Calculated properties

| crystal | case | functional | remark | result |
|---|---|---|---|---|
| free-standing (001) slab of polar orthorhombic (Pca21) Hf0.5Zr0.5O2 with 8 cation layers | P ∥ c, alternating Hf/Zr planes, 1 × (OH⁻ on the P+ face, H⁺ on the P− face) adsorbed per 26 Å² | r2SCAN on r2SCAN+rVV10 geometries | not checked against measurements; rough, as the bare film leaves this phase | energy change from the bare film (per pair of charges put on the faces, taking up H2O, negative if favorable) -0.593 eV |
| freestanding ZrO2 membrane with (010) faces and 6 cation layers, derived from the antipolar orthorhombic Pbca polymorph | 2 oxygen per 51 Å² of each face exchanged for 2 fluorine apiece, indices for lattice parameters 10.1, 5.3 and 5.1 Å | r2SCAN on r2SCAN+rVV10 geometries | not checked against measurements; the bare film is only metastable | energy change from the bare film (per O replaced by 2 F, taking up HF and giving off H2O, negative if favorable) -2.951 eV |